First-principles data

Q: What does rev-vdW-DF2 give for a 2D slab of TiMoTe₄ (C2/m) (2 layers)?
A: The work function is 5.26 eV.

Q: What does MACE-MPA-0 (machine-learned potential) give for the Ru₂Al₃ (001) surface (I4/mmm) (14.2 Å film)?
A: The E_surf is 1.45 J m-2.

Task: estimate the DFT-r2SCAN result for the (001) surface of MgCuAl2 (Cmcm) (14.1 Å film).
Answer: E_surf 1.57 J m-2

Q: What does DFT-PBE give for Sb substituting for Si in NaGaSi2O6 (C2/c) (25% Sb)?
A: The total magnetic moment per cell is 0.944 Bohr magnetons and the largest atomic spin magnetic moment is 0.207 Bohr magnetons.

Task: estimate the DFT-PBE result for the BeZnSe₂ (110) surface (I-42d) (3.9 Å film).
Answer: IP 6.14 eV

Q: What does optB88-vdW give for a 2D slab of W₂Mo₂S₅Se₃ (Cm) (1 layer)?
A: The calculated lowest direct bandgap is 1.670 eV.

Q: What does DFT-r2SCAN give for a neutral V(Si) center in alpha-zirconium monosilicide (Pnma) (32-atom cell)?
A: The average outward movement of the atoms coordinating the defect site is -0.009 Å and the maximum atomic displacement in the host lattice is 0.077 Å.

Task: estimate the WC result for the Ta₃CN₂ (010) surface (Amm2) (13.5 Å film).
Answer: density of states N(E) averaged over approximately EF ± 0.2 eV 0.386 states/eV per atom

Task: estimate the DFT-PBEsol result for Fe₅Co₂Ni₃ (P2/m).
Answer: density of states N(E) averaged over approximately EF ± 0.2 eV 0.949 states/eV per atom, electron spin polarization in an energy window around EF -35.95 % and largest atomic spin magnetic moment 2.518 Bohr magnetons

Q: What does PBE0 give for an Al(Sn) center in SnGeSe₄ (I-4) (12.5% Al)?
A: The calculated width of the largest electronic gap close to EF is 1.850 eV, the calculated electronic gap between occupied and empty levels is 0.777 eV, the total magnetic moment per cell is 0.999 Bohr magnetons and the largest atomic spin magnetic moment is 0.030 Bohr magnetons.

Q: What does PBE+D3(BJ) give for tetradymite-type Sb2SeTe2 (R-3m) (remark: doubtful: the k-points may have missed a band edge, or a crossing of bands)?
A: The calculated electronic gap between occupied and empty levels is 0.064 eV.

Task: estimate the DFT-PBE result for Bi2Te3-type indium sesquitelluride.
Answer: cell parameter a 4.330 Å, unit-cell parameter c 29.17 Å, density 6.443 g/cm³, average distance from each atom to its closest neighbor 2.970 Å and shortest interatomic distance 2.918 Å
Experiment gives it a = 4.27, c = 29.65 Å (tetradymite type, high-pressure phase). Experiment gives In2Te3 (F-43m) a density of 5.8 g/cm³.

Q: What does PBEsol+D3 give for a neutral Hᵢ center in 2H-carborundum (P6₃mc) (48-atom cell, C-rich) (remark: doubtful: it includes the strain energy of another functional's geometry)?
A: The energy of formation is 2.58 eV.

Task: estimate the DFT-PBEsol result for the Ru₂FeSn (110) surface (Fm-3m) (6.5 Å film).
Answer: E_surf 2.05 J m-2

Q: What does SCAN give for InGaScAlO₆ (Cm)?
A: The hole effective mass (harmonic mean over directions) is 1.921 m₀.

Q: What does Stillinger-Weber (force field) give for Zn₂SSe (P6₃mc)?
A: The V/N is 21.4 Å³ per atom.